Computed values

Compound  System  Functional  Remark  Surface reaction energy ΔE, each adsorbate in its own cell [eV]
reaction Ru(EtCp)(dmpd)* + H* → Ru(dmpd)* + EtCpH* on Ru(0001)  EtCpH: 1-ethylcyclopentadiene, dmpd: 2,4-dimethylpentadienyl  RPBE//rev-vdW-DF2  this method puts whole depositions too far uphill; an adsorbed state has a lower form, perhaps behind a barrier  -0.71
BCl3* → BCl2* + Cl* on Mo(321) precovered with 23.4 B/nm²  simulation cell of 1.11 nm² in the surface plane  RPBE//rev-vdW-DF2  not checked against measurements; the surface itself rearranges; the layer rearranges into a lower form than its reference; an adsorbed state may be short-lived; the layer has a lower arrangement that the search missed  -0.52